Calculated properties

Crystal & Space group & System & Functional & Contribution of {100} to the surface area of the equilibrium crystal shape (ECS) [%] \\
\hline
BiGe2Te4 & C2/m & face: (1 0 0) & r²SCAN+rVV10 & 8 \\
Zr7Te & Fm-3m & - & r2SCAN & 24.2 \\
Ti7Te & Fm-3m & face: (1 0 0) & PBEsol & 24.5 \\
Sc4Sn3 & I-43d & - & r²SCAN+rVV10 & 12.6 \\